Au in solid solution in tungsten carbide WC [P-6m2, No. 187] (chemical-potential range limited by precipitation of the pure elements or by vacancies forming spontaneously, without other compounds as competing phases) was studied in RPBE on r2SCAN geometries (remark: not checked against measurements), where its equilibrium activation energy of diffusion as an interstitial, from its most stable site (W-rich) equals 10.17 eV and its equilibrium activation energy of diffusion as an interstitial, from its most stable site (C-rich) equals 10.58 eV.
Within r2SCAN+rVV10//rev-vdW-DF2, the conversion of surface-bound NH3 to surface-bound NH2 and one H adatom on Ru(10-15) with acac preadsorbed at an areal density of 1.8 nm⁻² (1.69 nm² cell, acac: acetylacetonate) (remark: the same calculation in rev-vdW-DF2 missed its lab check on clean surfaces' barriers) is found to have an activation barrier from the adsorbed reactant of 1.18 eV and a reverse activation barrier from the separately adsorbed products of 1.61 eV.
Within HSE06 on r2SCAN geometries, an O atom (neighbours In at 2.10 Å (which has 4 O), In at 2.17 Å (5 O), In at 2.24 Å (6 O), In at 2.41 Å (5 O); 2.57 Å from the defect) at an O vacancy (charge +2; the missing O was bonded to 3 In; nearest metals In at 2.2 Å, In at 2.4 Å, In at 2.6 Å, In at 3.0 Å and In at 3.4 Å) in amorphous In2O3 (remark: such values missed their lab check; a learned potential made the glass) is found to have a quadrupole coupling C_Q of ¹⁷O of 2.78 MHz and a field-gradient asymmetry η of 0.75.
Within PBE0-D3(BJ)//ωB97X-D3(BJ), an intermediate in the gas-phase ligand-exchange reaction AlH(C2H5)2 + BH3 → AlH2(C2H5) + BH2CH2CH3 (singlet state, after bond formation but before bond cleavage) (remark: not checked against measurements) is found to have an enthalpy at 298 K relative to the separated reactants of -163.2 kJ/mol.
An O atom (bonded to 1 In and 3 Ga; 2.56 Å from the defect) at interstitial H (charge -1; as H on metal; nearest metals Ga at 1.7 Å, In at 1.9 Å, Ga at 3.0 Å, Ga at 3.3 Å and In at 3.3 Å) in amorphous oxide of In and Ga in the atomic ratio 1:2 was studied in HSE06 on r2SCAN geometries (remark: such values missed their lab check; a learned potential made the glass; usually not the lowest form at this charge), where its quadrupole coupling C_Q of ¹⁷O equals 1.31 MHz.
Within transition-state theory on HSE06-D3(BJ)//r2SCAN+rVV10 with a ωB97M-V cluster correction, the etch step (*Ge)2SiCl2 + H(g) → (*Ge)SiHCl2 + *Ge• (H• breaking the Si-Ge back bond, from the Si side; once the site has reacted with 1 Cl2) on Si0.5Ge0.5(100)-2×1 with one Cl saturating the dangling bond of each dimer atom (before its 2.43 Å bond breaks, one Si at the site has bonded neighbors Cl at 2.03, 2.09 Å and Ge at 2.37, 2.43 Å, simulation cell area 1.22 nm²) (remark: r2SCAN+rVV10 missed its lab check on barriers; a lower path may exist; for an etchant aimed at that atom, though a free one may go elsewhere; includes the strain of a crowded layer; one random arrangement of the alloy; semilocal DFT tends to lower or remove radicals' barriers; the saddle may be that of another motion) is found to have a log10 of the rate of crossing the barrier in s⁻¹ (from the gas at 1 Torr, per free site, 25 °C) of 2.4, a log10 of the rate of crossing the barrier in s⁻¹ (from the gas at 1 Torr, per free site, 250 °C) of 3.6 and a log10 of the rate of crossing the barrier in s⁻¹ (from the gas at 1 Torr, per free site, 600 °C) of 4.2.
Within rev-vdW-DF2, sulfur replacing one silicon atom in the outermost layer of the (210) surface of TiSi terminated by silicon and titanium (lattice constants b < c < a) (remark: this method missed its lab check on pure metals) is found to have a substitution energy (S taken from gaseous H2S minus H2, Si returned to solid Si) of -1.65 eV and a segregation energy (from the like site 5.0 Å deep, negative if this site is favored) of -1.61 eV.
atomic Al adsorbed on Rh(111) precovered with 11.4 Al per nm² (1.57 nm² cell) was studied in optB88-vdW//rev-vdW-DF2 (remark: the same calculation in rev-vdW-DF2 missed its lab check on clean surfaces; the surface itself rearranges; the layer has a lower arrangement that the search missed; the search may have missed a lower arrangement of the layer), where its formation energy (against Al(s)) equals -0.79 eV.
Within r2SCAN+rVV10, the band of the antisymmetric Ir-O stretch of O bonded to three Ir (2 modes per cell) at the reacting site after the step MoO2Cl2 → MoOCl2* + O* on clean (111) surface of iridium (A_cell = 1.0 nm²) (remark: such values missed their lab check in r2SCAN+rVV10; the product may have lower forms) is found to have a harmonic wavenumber of the band's lowest mode of 370 cm-1 and a harmonic wavenumber of the band's highest mode of 376 cm-1.
an isolated Ni adatom at the A-type step (square microfacet) of Hf(0001) was studied in GGA-PBEsol (remark: the same calculation in r2SCAN+rVV10 missed its lab check on barriers), where its hopping barrier on the upper terrace equals 0.309 eV, its hopping barrier along the step's foot equals 0.648 eV, its barrier for descending the step by a hop, from its upper edge equals 1.330 eV, its Ehrlich-Schwoebel barrier by a hop (descent saddle less terrace saddle) equals 1.059 eV, its barrier for descending the step by exchange, from its upper edge equals 0.693 eV and its Ehrlich-Schwoebel barrier by exchange (descent saddle less terrace saddle) equals 0.422 eV.
Within HISS, the Al_Hf–Al_Hf complex in monoclinic HfO2 (total magnetic moment 2 μB for q = +2 and 1 μB for q = +1) (remark: the same atoms are lower as another defect; such values missed their lab check) is found to have a vertical emission energy if radiative (electron capture at charge +2) of 3.99 eV.
Within r2SCAN with semicore states, an O atom (bonded to 2 Ga and 2 Zn at 1.86 to 2.17 Å) in amorphous oxide of Ga and Zn in the atomic ratio 1:2 (pristine structure from quench run 3) (remark: such values missed their lab check; a learned potential made the glass) is found to have a quadrupole coupling C_Q of ¹⁷O of -3.01 MHz.